Simulation summary

Co (space group P63/mmc) (in shear on (11-22) along [-1-123], other stresses relaxed) was studied in RPBE, where its true shear stress at a shear strain of 17.5% equals 7.32 GPa.
Hf (space group P6_3/mmc) (sheared along [-12-10] on (10-10), cell otherwise free to relax) was studied in PBEsol, where its true shear stress at a shear strain of 1.4% equals 0.83 GPa, its true shear stress at a shear strain of 3.5% equals 2.00 GPa, its true shear stress at a shear strain of 7% equals 3.56 GPa, its true shear stress at a shear strain of 8.8% equals 4.00 GPa, its true shear stress at a shear strain of 9.4% equals 4.03 GPa and its true shear stress at a shear strain of 10.5% equals 3.92 GPa.